With rev-vdW-DF2//r2SCAN+rVV10, we obtain for GeH4 adsorbed on bare monoclinic HfO2(-111) (coverage 0.76 per nm², intact) (remark: not checked against measurements) an E$_{ad}$ (negative values indicate attraction to the surface) of -0.37 eV.
With rev-vdW-DF2//r2SCAN+rVV10, we obtain for H2S adsorbed on GaN(10-10), with one F on each top Ga and one H on each top N (coverage 1.01 per nm², intact) (remark: not checked against measurements) an E$_{ad}$ (negative values indicate attraction to the surface) of -0.45 eV.
With r2SCAN+rVV10//rev-vdW-DF2, we obtain for H2O adsorbed on Al/Rh-terminated RhAl(110) (remark: the same calculation in rev-vdW-DF2 missed its lab check) an adsorption energy, with more negative values meaning stronger binding of -0.60 eV.
Calculations on atomic N adsorbed on clean Ni(111) (adsorbate surface density 1.20 × 10¹⁸ m⁻²) with rev-vdW-DF2 (remark: the same calculation in r2SCAN+rVV10 missed its lab check) yield an E$_{ad}$ (negative values indicate attraction to the surface) of -5.42 eV and an E$_{ad}$ referenced to 0.5 N$_2$ of -0.27 eV.
With optB88-vdW//rev-vdW-DF2, we obtain for Ir(211) with adsorbed O$_3$ (remark: the same calculation in rev-vdW-DF2 missed its lab check; a stray imaginary mode, so a lower structure may lie near; some starts fell apart, so it may be short-lived) an adsorption energy, with more negative values meaning stronger binding of -3.63 eV and a formation energy relative to H$_2$O(g) and H$_2$(g) of 4.89 eV.
With rev-vdW-DF2, we obtain for NHCHCHNH adsorbed on Al/Ni-terminated NiAl(110) (remark: this method missed its lab check) an adsorption energy, with more negative values meaning stronger binding of -2.26 eV and an E$_f$ [NH$_3$(g)/CH$_4$(g)/H$_2$(g) reference] of 2.52 eV.
With RPBE//rev-vdW-DF2, we obtain for Mo(C6H6)2 adsorbed on Mo(110) precovered with 4.6 H per nm² (1.75 nm² cell) (remark: the same calculation in rev-vdW-DF2 missed its lab check on clean surfaces) an adsorption energy, with more negative values meaning stronger binding of -0.10 eV and a change in adsorbate binding energy from the clean surface (positive = weakened, negative = strengthened) of 0.07 eV.
With HSE06-D3//r2SCAN+rVV10, we obtain for EtNH2 adsorbed on Si(100)-(2×1), with one H on each dimer atom (coverage 0.85 per nm², intact) (remark: not checked against measurements) an E$_{ad}$ (negative values indicate attraction to the surface) of -0.35 eV.
With RPBE-D3//r2SCAN+rVV10, we obtain for Ti(OMe)4 adsorbed on hydroxylated monoclinic ZrO2(-111), with 4.5 bridging OH per nm² (coverage 0.75 per nm², intact) (remark: not checked against measurements; counts from the monomer, though the vapour can be largely dimers; a bond of the surface opens) an E$_{ad}$ (negative values indicate attraction to the surface) of -2.74 eV.
Calculations on TaCl$_5$ on an initially clean TiO$_2$(101) surface, anatase polymorph (undissociated, 0.86 molecules/nm²) with HSE06-D3//r2SCAN+rVV10 (remark: not checked against measurements) yield an E$_{ad}$ (negative values indicate attraction to the surface) of -2.39 eV.
With r2SCAN+rVV10, we obtain for SiMe3(OMe) adsorbed on bare θ-TaN(0001), ending in Ta (undissociated, 1.12 molecules/nm²) (remark: this method missed its lab check; the surface is metastable, as it has a lower form; at best metastable, as a reacted form is lower in r2SCAN+rVV10) an E$_{ad}$ (negative values indicate attraction to the surface) of -1.10 eV.
Calculations on H$_2$ adsorbed on the Al/Sc-terminated (111) surface of Al$_3$Sc precovered with Al at 13.8 nm⁻² (lateral cell area: 1.16 nm²) with rev-vdW-DF2 (remark: this method missed its lab check on clean surfaces) yield an adsorption energy, with more negative values meaning stronger binding of -0.05 eV.